Computed values

r2SCAN meta-GGA run on HfZn (Pm-3m) finished: density = 11.49 g/cm³, mean distance to the nearest neighbour = 2.840 Å, mean distance from Hf to its 12 nearest neighbours = 2.986 Å